DFT results

| crystal | symmetry | case | method | result |
|---|---|---|---|---|
| hexagonal aluminum sulfide (AlS) | P63/mmc | - | PBEsol, with HSE06's band energies | acoustic phonons' share of the holes' resistance, to the nearest 5% 5 %; momentum relaxation time of holes 12 fs; hole mobility along c, where the crystal is tetragonal, trigonal or hexagonal 74 cm²/(V s); hole mobility from full matrix elements, along the best axis 74 cm²/(V s); size of the Seebeck coefficient with 10¹⁸ holes per cm³, by that model 570 μV/K; holes' density-of-states mass on HSE06's bands 3.45 mₑ |
| Bi3InTe6 | Cm | - | r²SCAN+rVV10 | density 7.34 g/cm³; energy above competing phases 14 meV/atom; cohesive energy 2.82 eV/atom |
| Ti3GaC4 | Pm-3m | wavelength: 532, thickness: 10 | PBEsol | yellowness b* 1; chroma C* 3; share of sunlight that a flat surface absorbs 41 %; transmittance of daylight through a film 10 nm thick 17 %; width of the hyperbolic range of photon energy 0.00 eV; contrast of the reflectance between polarisations at 532 nm 0 points |
| orthorhombic intermetallic Mg7Pt2Au2 | Imm2 | - | r2SCAN | ratio of the second-greatest to the greatest of the three principal plasma energies 0.90; share of sunlight that a flat surface absorbs 25 %; transmittance of daylight through a film 10 nm thick 30 %; plasmonic quality −ε1/ε2 at 633 nm 1.15; reflectance at 633 nm 73 %; contrast of the reflectance between polarisations at 633 nm 9 points |
| monoclinic barium zinc phosphide (Ba3Zn2P4) | C2/m | - | r2SCAN | volume 25.9 Å³ per atom |
| orthorhombic Ho2TeSe2 | Immm | - | HSE06 | lattice thermal conductivity along a at 300 K by the Boltzmann equation in HSE06 3.85 W/(m K); lattice thermal conductivity along b at 300 K by the Boltzmann equation in HSE06 3.63 W/(m K); lattice thermal conductivity along c at 300 K by the Boltzmann equation in HSE06 2.14 W/(m K); free path beyond which half of the heat is carried at 300 K by the Boltzmann equation in HSE06 20.7 nm; mean lattice thermal conductivity with one isotope of each element at 300 K by the Boltzmann equation in HSE06 3.24 W/(m K); share of the heat-carrying phonons' scattering that is by four-phonon collisions at 300 K by the Boltzmann equation in HSE06 23.4 % |
| austinite (CaZn(AsO4)(OH)) | - | - | Boltzmann equation in the hybrid HSE06 | share of the lattice thermal conductivity that is tunnelling between modes at 300 K by the Boltzmann equation in HSE06 36.20 %; ratio of the best direction's lattice thermal conductivity to the worst's at 300 K by the Boltzmann equation in HSE06 1.22; lattice thermal conductivity in its worst direction at 300 K by the Boltzmann equation in HSE06 1.22 W/(m K); mean width of the phonons, as a share of their frequency, at 300 K by the Boltzmann equation in HSE06 4.90 %; mean lattice thermal conductivity in HSE06 at 300 K 1.39 W/(m K) |
| orthorhombic LaScO3 | - | - | the Bethe-Salpeter equation for an X-ray absorption spectrum (on r²SCAN's bands) | cross-section at the first peak of the O K edge by the Bethe-Salpeter equation 2.06 Mb |